Calculated properties

formula  space group  system  functional  substitutional energy [eV]
Ti2Ag  #139  Li replacing Ag (Li_{Ag}), substituted fraction x = 1/9  hybrid DFT (HSE06)  0.4